Calculated properties

Al3Sc [Pm-3m, no. 221], Ar randomly substituted for Sc, defect-to-lattice-site ratio 5.8:100, corresponding to 23% of the scandium positions by r²SCAN on PBEsol geometries (remark: many defects may have changed form on relaxing) → DOS at EF 0.31 states/(eV atom)
an adlayer of atomic C on Rh(100), 1.16 nm² cell by RPBE//rev-vdW-DF2 → mean reaction energy per adsorbate for forming the adlayer from CH4(g) and H2(g), at 12.0 nm⁻² 1.64 eV
α-cristobalite SiO2 cut along the (101) plane and hydroxylated to 4.9 Q³ Si–OH groups per nm², etch step (*O)3SiF + H2O(g) → (*O)2SiF(OH) + *OH (H2O breaking the Si-O back bond; biaxially strained by -2%), 1.57 nm² surface cell by transition-state theory on HSE06-D3(BJ)//r²SCAN+rVV10 (remark: r2SCAN+rVV10 missed its lab check on barriers; a higher saddle may lie on the way) → log₁₀[r(1 Torr, 25 °C)/s⁻¹] for reaction from the gas phase (r per free site) -18.1, log₁₀[r(1 Torr, 250 °C)/s⁻¹] for reaction from the gas phase (r per free site) -9.6, log₁₀[r(1 Torr, 600 °C)/s⁻¹] for reaction from the gas phase (r per free site) -4.9, log10 k (k in s⁻¹, reaction from the adsorbed state, 25 °C) -18.1, log10 k (k in s⁻¹, reaction from the adsorbed state, 250 °C) -5.3, log10 k (k in s⁻¹, reaction from the adsorbed state, 600 °C) 1.5
monolayer TaOF2 in the NbOI2 structure, geometry optimization started from a polar phase by r²SCAN+rVV10 (remark: not checked against measurements; it has no polar well; another form is lower than the polar one) → calculated energy gap 0.62 eV
β-Si3N4(0001) surface with 6.0 NH2 groups and 6.0 NH groups per nm², etch step (*N)HfF3 + HF(g) + H2O(g) → *NH + HfF4(g) + H2O(g) (HF breaking the last Hf-N back bond, with H2O as the proton's relay; once the site has reacted with 2 HF; Hf in place of the reacting Si atom; the site also has a dative bond to *NH2), 1.50 nm² surface cell by HSE06-D3(BJ)//r²SCAN+rVV10 (remark: r2SCAN+rVV10 missed its lab check on barriers; a higher saddle may lie on the way) → activation barrier relative to the adsorbed reactants 1.14 eV, TS energy relative to isolated reactants -0.31 eV, reverse barrier from the adsorbed products 1.57 eV, effective barrier (largest energy rise from an earlier to a later state along the pathway, including desorption) 2.54 eV
perovskite BaTiO3 with 1 Zn for Ti and 2 La for Ba in 8 formula units, lowest arrangement found, stress-free, space group Cm, pseudocubic axes a ≤ b ≤ c by PBEsol on r²SCAN+rVV10 geometries (remark: this method missed its lab check) → electronic dielectric constant along a 6.10, optical dielectric constant along the b axis 5.88, ε^∞_cc 5.88
wurtzite ZnO [P6_3mc, no. 186], (V(Zn) + Ga(Zn)) complex, minimum-energy configuration at every charge state by HSE06 (remark: not checked against measurements) → formation energy relative to the unstrained crystal at -1.5% hydrostatic volume strain, charge -1, Fermi energy at the valence band edge -1 meV, formation energy relative to the unstrained crystal at +1.5% hydrostatic volume strain, charge -1, Fermi energy at the valence band edge -15 meV, change in defect formation energy at -2% biaxial strain in the (001) plane for charge state -1, with the Fermi level at the VBM -15 meV, change in defect formation energy at +2% biaxial strain in the (001) plane for charge state -1, with the Fermi level at the VBM -68 meV, strain-induced shift in formation energy for the lowest-energy defect orientation, uniaxial stress along [100], -1% strain, q = -1, EF = E_VBM -15 meV, strain-induced shift in formation energy for the lowest-energy defect orientation, uniaxial stress along [100], +1% strain, q = -1, EF = E_VBM -23 meV
aqueous oxidation of the Si-H bond of SiH(GeH3)2-H (a SiGe cluster model) by H2O2 with F⁻, 3 extra explicit H2O, preassociated etchant at 1 mol/L, multistep oxidation by PBE0-D3(BJ)/SMD//B3LYP-D4 (remark: this method missed its lab check) → Gibbs free energy of the reactant complex relative to the separated reactants at 25 °C 20.3 kJ mol⁻¹, relative Gibbs free energy of TS1 (Si-O bond forming and 2 H transfers, 25 °C, separated reactants set to zero) 78.5 kJ mol⁻¹, Gibbs free energy change for forming the intermediate adduct from the separated reactants at 25 °C 70.4 kJ mol⁻¹, Gibbs energy at 25 °C of the second activated complex (formation of H–O, scission of Si–H and O–O, transfer of hydrogen) taking the separated reactants as zero 113.2 kJ mol⁻¹, Gibbs free energy change from the separated reactants to the product complex at 25 °C -386.1 kJ mol⁻¹
clean Ge(001)-2×1, band of the Ge-H stretch of GeH bonded to three Ge (one mode per cell) at the reacting site after the step SiH2Cl2(g) → SiHCl2* + H* (at the two atoms of one dimer (bare Ge and bare Ge)), 2.6 nm² cell by r²SCAN+rVV10 (remark: the product may have lower forms) → mean bond length ⟨r⟩ of the stretching bonds 1.544 Å, bond-parallel Cartesian force constant k∥ between the two bonded atoms 14.9 eV/Å²
cleavage of the Si–Si bond in the Si cluster model Si(SiH3)F2-SiH3 by aqueous OH⁻, no explicit water beyond the model, etchant concentration 1 mol·L⁻¹, associative mechanism by ωB97M-V/SMD//B3LYP-D4 (remark: this method missed its lab check; in ωB97M-V/SMD it lies below a neighboring minimum, so is no barrier from that side; with so few waters the separated reactants lie too high, so the etchant seems too reactive) → ΔG‡ for H transfer via TS3 measured from the separated reactants at 25 °C -90.1 kJ mol⁻¹
Ru-doped 2H-MoSe2 (P63/mmc) with 4.17% of Mo sites substituted (6.7×10²⁰ cm⁻³), bulk vdW solid, neutral dopant array, undoped-host lattice parameters from r2SCAN+rVV10, site point group mm2, SOC off by HSE06 on r²SCAN+rVV10 geometries (remark: not checked against measurements; another form is close in energy, and other methods may prefer it) → calculated gap between occupied and unoccupied bands of the doped supercell at the sampled k-points 0.856 eV
H2* dissociation to 2 H* on IrAl(110) (Al/Ir termination, 4.9 I/nm² precoverage), surface cell area 1.02 nm² by rev-vdW-DF2 (remark: this method missed its lab check on clean surfaces' barriers) → reverse activation energy relative to the separately adsorbed products 1.65 eV, transition-state energy referenced to the vapor-phase reactant 1.01 eV
added Ni atom in a-Al3O3N, in charge state +1, mean value across supercells by r²SCAN+rVV10 on r²SCAN geometries (remark: not checked against measurements; a learned potential made the glass; a lower path may be missing; the glass settles at the lowest site, which raises the barrier) → migration energy barrier to a distance of 10 Å, referenced to the lowest site 2.00 eV
the gas-phase ion-pair formation e⁻ + Co(CO)(NO)(thf) → Co(CO)(NO)⁻ + THF⁺ + e⁻, thf: tetrahydrofuran by B2GP-PLYP-D3(BJ)//ωB97X-D3(BJ) (remark: not checked against measurements) → thermochemical reaction threshold ΔE(0 K) 8.57 eV
In dangling bond (backed by two P and one O) with Si in place of the In near the interface of Al2O3 on In-terminated InP(001), 0.4 Å below interface 1 on the InP side, top Al2O3/cation-terminated InP(001) interface by r2SCAN (remark: one site in one model; shallow levels aren't counted; the defect moves or rebonds away from this site) → stable charge state at the VBM of InP 2 e, stable charge q at the InP conduction-band edge Fermi level position 0.00 e
InGaZnO4 in a low-density amorphous state at 4.75 g/cm³, O atom (neighbours Ga at 1.82 Å (which has 4 O), Ga at 1.88 Å (4 O), In at 2.22 Å (4 O); 4.44 Å from the defect) at interstitial H (charge 0; as a hydroxyl; nearest metals Ga at 2.4 Å, Zn at 2.6 Å, In at 2.7 Å, Ga at 3.2 Å and Zn at 3.2 Å) by LAK on r²SCAN geometries (remark: a learned potential made the glass; it may ionize in a larger cell) → s contribution to the local spin moment in the PAW sphere 0.008 electrons, p contribution to the atom's net spin in its projector augmented-wave (PAW) sphere 0.032 electrons